Crystal & Case & Method & Remark & Result \\
\hline
Si$_{28}$B$_6$P$_4$O$_{75}$ model of BPSG with three B and two P for every 14 Si & reaction P=O + NH3 → P(NH2)-OH of one molecule with one P=O bond, at one 1.45 Å bond picked for a low transition state, with the attacked P bonded to O at 1.45, O at 1.56, O at 1.57 and O at 1.58 Å, and the double bond's O to P at 1.45 Å, the 1st of 2 such, before the molecule comes & r2SCAN+rVV10 & the glass is a bond-switching model & net charge on the attacked P by Bader partitioning 3.77 e; Bader atomic charge of O in the double bond -1.46 e \\
phosphosilicate glass with one P to eight Si (modelled as Si32P4O74) & reaction P-O + H2 → P-H + H-O of one molecule with one P-O bond, at one 1.59 Å bond picked as typical, with the attacked P bonded to 4 O, and the leaving O to 2 P at an angle of 133° to the bond, before the molecule comes & r2SCAN+rVV10 & the glass is a bond-switching model & net charge on the attacked P by Bader partitioning 3.78 e; q$_{Bader}$(leaving O) -1.57 e \\